Simulation summary

tetragonal Hf3Zr2Si4(001) surface in P4_12_12 by r²SCAN → surface energy 2.15 J/m2
monoclinic Y6GaTe3Se2(131) surface in C2/m by r2SCAN+rVV10 → surface energy 0.74 J/m2
orthorhombic Sr3Bi2O(111) surface in Cmcm by r²SCAN → surface energy 0.53 J/m2
tetragonal BaTl8(11-3) surface in I4/mmm by r2SCAN+rVV10 (remark: perhaps lowered by a distortion) → surface energy 0.48 J/m2
Au5InSi in P4/mmm, (102) surface by r²SCAN (remark: perhaps lowered by a distortion) → surface energy 0.67 J/m2
hexagonal V4GaAlN2(10-12) surface in P-6m2 by r²SCAN → surface energy 1.95 J/m2
InSi2Sb in I-42d, (112) surface by r2SCAN+rVV10 → surface energy 0.80 J/m2
Ca8PbZn7O16 in Cm, (010) surface by r²SCAN → surface energy 1.19 J/m2
orthorhombic Ge4Se3S(110) surface in Pmn2_1 by r²SCAN → surface energy 0.15 J/m2
monoclinic Zn16AsSe15(001) surface in Cm by r²SCAN → surface energy 0.38 J/m2
DyCu5Ga7 in Imm2, (110) surface by r²SCAN → surface energy 1.04 J/m2
tetragonal TiSnO4(100) surface in I4_1md by r2SCAN+U+rVV10 → surface energy 1.11 J/m2
AlSn15O32 in Fmmm, (011) surface by r²SCAN → surface energy 1.40 J/m2
tetragonal BaZnIn3(110) surface in I4mm by r²SCAN → surface energy 0.72 J/m2
orthorhombic Fe2Co5Sn(110) surface in Pbam by r²SCAN (remark: perhaps lowered by a distortion) → surface energy 1.80 J/m2
tetragonal LuAg16B15Se32(102) surface in I-4 by r²SCAN → surface energy 0.24 J/m2
Td-tantalum iridium telluride(001) surface by optB88-vdW → surface energy 0.20 J/m2
orthorhombic NiInO3(010) surface in Pnma by r²SCAN → surface energy 1.56 J/m2
Y3AlC in Pm-3m, (210) surface by r2SCAN+rVV10 → surface energy 1.70 J/m2
hexagonal Y2Ge(21-30) surface in P-62m by GGA-PBEsol → surface energy 1.18 J/m2
Cu2Ga2TeSe3 in C2, (110) surface by r²SCAN → surface energy 0.44 J/m2
double perovskite Sr2ZnUO6(011) surface by r²SCAN → surface energy 0.86 J/m2
trigonal Ba8Pt8WTe7O48(0001) surface in P312 by r²SCAN (remark: may be polar) → surface energy 1.71 J/m2
tetragonal MgHg2Cd2Se5(001) surface in I-4m2 by r2SCAN+rVV10 (remark: may be polar) → surface energy 1.31 J/m2